Computed values

compound & space group & functional & specific surface energy [J m⁻²] \\
\hline
LiPdAl$_2$(221) surface & Fm$\bar{3}$m & r²SCAN & 1.3 \\